clean cubic TaN(100) in a distorted geometry, C atom (bonded to 2 H, N and C; one of 4 alike) of intact adsorbed SiH2(NEt2)2, at a coverage of 0.65/nm²
functional: r²SCAN ΔSCF on r²SCAN+rVV10 geometries
remark: its lab check passed, but had no case like this; the thin slab distorts; the surface is metastable, as it has a lower form; the slab is probably too thin, so it may be 0.4 eV off; the hole is probably overscreened in this small cell
C 1s core-level binding energy relative to EF (calibrated against one experimental peak): 286.83 eV

β-Si3N4 (0001) face with 6.0 F/nm² plus 6.0 NH/nm², recoil ejection of SiF from the surface, one trajectory at 0 K in a 1.50 nm² cell, SiF recoiling as a unit along the outward normal with 21.86 eV, with 3 Si-N bonds to the surface and Si 1.28 Å under the highest atom, departing fragment: kicked atoms with clinging ligands, less any broken away
functional: r²SCAN molecular dynamics
restoring force acting on the outgoing fragment, t = 76.17 fs: 3.35 eV/Å
restoring force acting on the outgoing fragment, t = 119.61 fs: 1.25 eV/Å

ordered Hf0.5Zr0.5O2 [Pc], O–Si defect pair (O_i–Si_Hf), polar orthorhombic phase, Hf and Zr in alternate (001) planes, charge -2, at a 3-fold site of O, C1 symmetry, local vibrational mode: the 3rd highest of 3 found about its light atoms, mostly of atoms other than the defect's O and Si
functional: r2SCAN
remark: may lie within the host's longitudinal optical band
mode kinetic energy fraction on O at 2.44 Å from the defect's O: 0.38
modal KE fraction (nearby O, higher value of 2): 0.16
mode kinetic energy fraction on the smaller contributor of 2 nearby O atoms: 0.07
fractional contribution to the kinetic energy of the mode from one oxygen atom located 1.69 Å from the defect silicon: 0.06
kinetic energy distribution (KED) fraction for the Si atom in the defect: 0.04
fractional contribution to the kinetic energy of the mode from one oxygen atom located 1.67 Å from the defect silicon: 0.02

GB diffusion of N in the Σ5 (310)[001] symmetric tilt GB of fcc Ir
functional: RPBE
remark: the same calculation in r2SCAN missed its lab check
relative energy of substitutional N, referenced to the most stable N state there: 0.81 eV
excess energy of N on an interstitial site over the most favorable N configuration there: 0.00 eV

clean Ru(0001) surface, band of the C-C stretch of CH bonded to two C and Ru (mixed with the bend of CH bonded to two C and Ru; the highest in wavenumber of 4 such; 2 modes per cell) at the reacting site after the step aniline → NHPh* + H* (aniline dissociates at a bond to H), 1.0 nm² per periodic cell
functional: PBEsol
remark: not checked against measurements; the product may have lower forms
IIR per cell (E ⊥ surface): 1.2 km/mol

the gas-phase dissociative electron attachment e⁻ + CrCp(NH2) → Cr(NH2) + Cp⁻
functional: B2GP-PLYP-D3(BJ)//ωB97X-D3(BJ)
remark: not checked against measurements
thermochemical threshold Eth(0 K): 1.77 eV

bare (100) face of TiN, W atom (in C10H24N3W; bonded to 3 N, and to N of the surface) of the adsorbed product of the step W(NtBu)2(NMe2)2 → W(NtBu)2(NMe2)* + NMe2*, at a coverage of 0.86/nm²
functional: r²SCAN ΔSCF on r²SCAN+rVV10 geometries
remark: its lab check passed, but had no case like this; its calibration, in a metal, may not carry over; the product may have lower forms; less sure for a transition metal in a compound
W 4f7/2 core-level binding energy relative to EF (calibrated against one experimental peak): 32.51 eV

bare (-111) surface of monoclinic ZrO2, surface Zr atom (bonded to 6 O, and to P of the adsorbate; 1.1 Å below the adsorbate-free surface's top heavy atom) beside intact adsorbed PH3, at a coverage of 0.75/nm²
functional: r²SCAN ΔSCF on r²SCAN+rVV10 geometries
remark: its lab check passed, but had no case like this; less sure for a transition metal in a compound
XPS chemical shift of Zr 3d5/2 from the substrate component: 0.12 eV
initial-state part of BE(Zr 3d5/2) − BE(substrate Zr 3d5/2): 0.13 eV
final-state contribution to the Zr 3d5/2 core-level shift relative to the substrate peak: -0.01 eV

amorphous form of AlOF, ligand transfer F* + Hhfac → hfac* + HF, which hands hfac to a top Al atom (originally bonded to 4 F and 2 O), 1.39 nm² slab cell
functional: r²SCAN+rVV10
remark: one site of one small amorphous model; the starting site has a lower form
length of the O–Al bond formed in the reaction, in the product geometry: 1.78 Å

an extra Zn atom in amorphous Ni50Ta50, relaxed from the largest voids, mean over sites
functional: RPBE on r²SCAN geometries
remark: not checked against measurements; a learned potential made the glass
dissolution energy relative to bulk Zn: 0.75 eV
solution energy at the easiest hop's saddle against bulk Zn: 1.84 eV

a-InGaZnO4 (cooling rate 3 K/ps), O atom (neighbours Ga at 1.90 Å (which has 4 O), Ga at 1.98 Å (5 O), In at 2.20 Å (5 O), In at 2.23 Å (5 O); 2.24 Å from the defect) at an O vacancy (charge +2; the missing O was bonded to 3 In; nearest metals In at 1.9 Å, In at 2.3 Å, In at 2.3 Å, Ga at 3.0 Å and Ga at 3.5 Å)
functional: r²SCAN with half a core hole
remark: such values missed their lab check; a learned potential made the glass
O K-edge absorption onset shift relative to the same atom without the defect: -0.04 eV
shift of the intensity-weighted mean energy of the O K-edge absorption vs. the same atom with the defect absent: -0.45 eV

CoSi2 [Fm-3m], La replacing Co (La_Co), rich limits from the elemental reference phases or the onset of spontaneous vacancy formation, neglecting secondary compound phases
functional: optB86b-vdW on r²SCAN geometries
remark: not checked against measurements
La impurity formation energy in the Co-rich limit, referenced to bulk La: 4.92 eV
La impurity formation energy in the Si-rich limit, referenced to bulk La: 3.57 eV

corundum (Al2O3), Zn–Ga defect pair (Zn_Al–Ga_Al), charge +1, spin 1, about C1 symmetry, nucleus: Zn with 6 O at 1.92 to 2.23 Å, part of the defect, 2.23 Å from the atom with the most spin
functional: r²SCAN on HSE06 geometries
remark: HSE06, which gave the structure, may spread the hole too far; the isotropic part lacks core polarization
⁶⁷Zn isotropic hyperfine interaction A_iso: -44.6 MHz
axial hyperfine parameter b(⁶⁷Zn) (where A∥ = a + 2b): -3.64 MHz

TiSi [Pnma], Pt diffusing by the vacancy mechanism, replacing silicon, paired with a silicon vacancy, with b < c < a
functional: r2SCAN
QTAIM charge of Pt in the ground-state configuration: -2.32 e
magnetic moment of Pt in the lowest-energy state: 0.01 Bohr magnetons
relaxation volume Ω_rel of the lowest-energy state: 3.2 Å^3
minimum Pt-Si distance in the ground state: 2.41 Å
minimum Pt-Ti distance in the ground state: 2.53 Å

W48N12O40 in amorphous form, from a melt-quench simulation
functional: r²SCAN on PBEsol geometries
remark: a learned potential made the glass
approximate W share of the PDOS at EF: 89 %
approximate N share of the PDOS at EF: 2 %
approximate O share of the PDOS at EF: 9 %

amorphous In-Ga-Zn oxide (In:Ga:Zn = 3:2:1), Ga atom (bonded to 5 O; 3.46 Å from the defect) at interstitial H (charge +1; as a hydroxyl; nearest metals In at 2.6 Å, In at 2.7 Å, In at 2.7 Å, Ga at 2.8 Å and In at 3.0 Å)
functional: HSE06 on r²SCAN geometries
remark: such values missed their lab check; a learned potential made the glass
⁷¹Ga quadrupole coupling C_Q (eQV_zz/h): 19.8 MHz